Simulation summary

[r2SCAN + SOC] Ba2HfTiN4 in P4mm, No. 99: valence-band spin splitting Δv = 0.00 meV, spin splitting ΔCB = 0.00 meV, conduction-band spin-splitting constant α = 0.05 eV Å
[r2SCAN+U+rVV10] TlBiCoCl6 in P312: mean atomic volume = 29.6 Å^3/atom
[r²SCAN] Ce2PtP2O in C2/m, No. 12: average partial charge on cerium by Bader partitioning = 1.86 e, average partial charge on platinum by Bader partitioning = -0.78 e, average partial charge on phosphorus by Bader partitioning = -0.81 e, average partial charge on oxygen by Bader partitioning = -1.31 e
[r²SCAN] Ni2TaIn in Fm-3m: mean atomic volume = 14.4 Å^3/atom
[r²SCAN] Zr5CuIn4 in P4/mmm, No. 123: average partial charge on zirconium by Bader partitioning = 0.93 e, average partial charge on copper by Bader partitioning = -1.20 e, average partial charge on indium by Bader partitioning = -0.87 e
[r2SCAN+rVV10] Mn2Zr3Se8 in C2/m: E_f = -1.32 eV atom⁻¹
[r2SCAN+U] BiCu2O3 in C2/m: average partial charge on bismuth by Bader partitioning = 1.91 e, average partial charge on copper by Bader partitioning = 0.81 e, average partial charge on oxygen by Bader partitioning = -1.18 e
[r²SCAN] MgPtSi in Pnma, No. 62: reflectivity for light of wavelength 450 nm = 50 %, reflectivity for light of wavelength 550 nm = 60 %, reflectivity for light of wavelength 633 nm = 66 %, reflectivity for light of wavelength 650 nm = 67 %
[r²SCAN] Cr2Ni9Sb in P4/mmm, No. 123: unsigned quadrupole coupling constant (QCC) of Sb = 37.3 MHz, highest Sb NQR frequency = 11.2 MHz
[r²SCAN] Mg2Pd2Pt4B in I4/mmm, No. 139: bulk modulus K = 186 GPa
[r²SCAN] Ca7In3O2 in Cmmm, No. 65: average partial charge on calcium by Bader partitioning = 1.32 e, average partial charge on indium by Bader partitioning = -2.04 e, average partial charge on oxygen by Bader partitioning = -1.58 e
[r²SCAN] Ca7Tl2PbN2 in Cmmm: product of resistivity and electron mean free path along the least favourable axis = 64.5 ×10⁻¹⁶ Ω m²
[r2SCAN+U] MnTiWO6 in P-31c, No. 163: electron DOS effective mass = 7.2 m_0, effective density of states in the conduction band at 300 K = 4.9e+20 per cm³, separation between the lowest conduction band and the next one of the same spin = 0.01 eV, effective mass of a hole (m*h) = 3.6 m_0, hole DOS effective mass = 9.6 m_0, effective density of states in the valence band at 300 K = 7.5e+20 per cm³
[r2SCAN+rVV10] NaTl2CaBr5 in Cmc21, No. 36: unsigned quadrupole coupling constant (QCC) of Ca = 0.878 MHz, highest Ca NQR frequency = 0.185 MHz
[r²SCAN] LaAgSn2 in Cmcm, No. 63: color coordinate L* = 79, a* = -2, b* = 0.00, chroma (C*ab) = 2
[r²SCAN] Zr3Mn2Pt in P4/mmm, No. 123: intraband plasma frequency = 3.75 eV, root-mean-square Fermi velocity = 3.18 ×10⁵ m/s, ρ0λ product = 11.9 ×10⁻¹⁶ Ω m², minimum plasma frequency = 1.40 eV, plasma frequency along the direction where it is highest = 4.49 eV, electrical resistivity times electron mean free path (ρ·λ) for transport along the best axis = 8.41 ×10⁻¹⁶ Ω m²